Computed values

Within r²SCAN, Au-197 Moessbauer spectrometry of tetragonal LaRhAuSn<sub>2</sub> in P4/nmm, tetragonal is found to have a gold quadrupole splitting Δ of -1.12 mm/s, a zz component of the Au electric-field-gradient tensor in its principal axis system of -10.6 ×10²¹ V/m² and a gold electric field gradient (EFG) asymmetry parameter of 0.00. Holes in LiBiF6 in R-3 was studied in HSE06 with spin–orbit coupling (remark: The holes are so heavy that they may hop rather than move in bands, which the calculation assumes), where its Seebeck coefficient S at T = 900 K and doping concentration 1e+18 cm⁻³ equals 949 μV K⁻¹, its Seebeck coefficient S at T = 900 K and doping concentration 1e+19 cm⁻³ equals 751 μV K⁻¹, its Seebeck coefficient S at T = 900 K and doping concentration 1e+20 cm⁻³ equals 552 μV K⁻¹ and its Seebeck coefficient S at T = 900 K and doping concentration 1e+21 cm⁻³ equals 354 μV K⁻¹.